First-principles data

monoclinic As<sub>2</sub>MoP<sub>2</sub>W [Cm] by r2SCAN meta-GGA -> shortest distance from As to its first shell of neighbours 2.289 Å, longest distance from As to its first shell of neighbours 2.622 Å